* In2Si2O7 in C2/m, Ga substituting for In, 1 in 8: r2SCAN+D3(BJ) substitution energy 0.0 eV